crystal & space group & system & functional & remark & result \\
\hline
ordered Hf0.5Zr0.5O2 & Pc, No. 7 & Pt_Hf, polar orthorhombic phase, Hf and Zr in alternate (001) planes, charge 0 & DFT-r2SCAN & such values missed their lab check & initial-state O 1s core-level binding energy shift relative to the pristine crystal for an atom 3.3 Å from the defect center 0.03 eV; initial-state O 1s core-level binding energy shift relative to the pristine crystal for an atom 3.7 Å from the defect center 0.05 eV \\
α-Al2O3 & R-3c & Au on Al's site, charge -2 & DFT-r2SCAN & such values missed their lab check & initial-state O 1s core-level binding-energy shift relative to the perfect crystal, averaged over 3 atoms 2.1 Å from the defect center -1.18 eV; initial-state O 1s core-level binding-energy shift relative to the perfect crystal, averaged over 3 atoms 2.7 Å from the defect center -1.72 eV; initial-state O 1s core-level binding-energy shift relative to the perfect crystal, averaged over 3 atoms 2.9 Å from the defect center -0.57 eV; initial-state O 1s core-level binding energy shift relative to the pristine crystal for an atom 4.2 Å from the defect center -1.11 eV \\
α-quartz silicon(IV) oxide & - & (V_O–H_i) defect complex, charge -1 & DFT-r2SCAN & such values missed their lab check & initial-state O 1s core-level binding energy shift relative to the pristine crystal for an atom 2.2 Å from the defect center -1.66 eV; initial-state O 1s core-level binding energy shift relative to the pristine crystal for an atom 2.3 Å from the defect center -1.62 eV; initial-state O 1s core-level binding-energy shift relative to the perfect crystal (single atom 2.7 Å from the defect center, lower value of the 2 inequivalent sites at that distance) -2.06 eV; initial-state O 1s core-level shift (CLS, binding-energy scale) from pristine bulk for one atom in the shell 2.7 Å from the defect center, higher in value of the shell's 2 site classes -1.04 eV; initial-state O 1s core-level binding energy shift relative to the pristine crystal for an atom 3.0 Å from the defect center -0.97 eV; initial-state O 1s core-level binding-energy shift relative to the perfect crystal, averaged over 2 atoms 3.1 Å from the defect center -0.70 eV \\
monoclinic hafnium(IV) oxide & P2_1/c, No. 14 & (S_O–V_O) defect complex, charge 0, on the O site with 3 Hf at 2.04 to 2.14 Å & DFT-r2SCAN & such values missed their lab check & initial-state O 1s core-level binding-energy shift relative to the perfect crystal (single atom 2.5 Å from the defect center, lower value of the 2 inequivalent sites at that distance) 0.02 eV; initial-state O 1s core-level shift (CLS, binding-energy scale) from pristine bulk for one atom in the shell 2.5 Å from the defect center, higher in value of the shell's 2 site classes 0.22 eV; initial-state O 1s core-level binding energy shift relative to the pristine crystal for an atom 2.7 Å from the defect center 0.08 eV; initial-state O 1s core-level binding energy shift relative to the pristine crystal for an atom 3.3 Å from the defect center -0.01 eV; initial-state O 1s core-level binding energy shift relative to the pristine crystal for an atom 3.4 Å from the defect center -0.16 eV; mean O 1s BE shift vs. defect-free bulk in the initial-state approximation (2 atoms 3.5 Å from the defect centre, lower-valued of 2 groups at this distance) 0.03 eV \\
indium gallium zinc oxide & P2/m, No. 10 & (Al_Zn–V_In) defect complex, Ga and Zn ordered in rows, charge -2, on the In site with 6 O at 2.15 to 2.21 Å & DFT-r2SCAN & such values missed their lab check & initial-state O 1s core-level binding energy shift relative to the pristine crystal for an atom 3.9 Å from the defect center -0.15 eV; initial-state O 1s core-level binding energy shift relative to the pristine crystal for an atom 4.0 Å from the defect center -1.72 eV \\
monoclinic ZrO2 & P21/c & Ru on Zr's site, charge -2 & DFT-r2SCAN & such values missed their lab check & initial-state O 1s core-level binding energy shift relative to the pristine crystal for an atom 2.9 Å from the defect center -0.94 eV; initial-state O 1s core-level binding energy shift relative to the pristine crystal for an atom 3.4 Å from the defect center -0.29 eV; initial-state O 1s core-level binding energy shift relative to the pristine crystal for an atom 3.7 Å from the defect center -0.31 eV \\